Simulation summary

DFT-r2SCAN run on La₄As₂SbBi (space group P2/m), -2.4% uniaxial strain along [100] finished: unit-cell edge length a = 7.628 Å, cell length b = 4.539 Å, unit cell dimension c = 7.937 Å, mass density = 6.633 g/cm^3, avg. NN distance r_NN = 3.135 Å, shortest As–neighbor distance in the first coordination shell = 3.088 Å
SevenNet-l3i5 (machine-learned potential) run on CaYSe2 (space group P63/mmc) finished: polycrystalline shear modulus in the Voigt-Reuss-Hill approximation = 24.15 GPa, E_VRH = 62.97 GPa, total energy with respect to the R-3m structure = 40.22 meV atom⁻¹, ν_VRH = 0.303, aggregate compressional wave velocity V_P = 4.277 km s⁻¹, speed of sound (shear waves, polycrystal) = 2.272 km s⁻¹
DFT-r2SCAN run on VTiSi (space group P4/nmm) finished: atomic volume = 14.4 Å³ per atom
DFT-PBEsol run on MgLi₂GeS₄ (space group I-4) finished: atomic volume = 20.8 Å³ per atom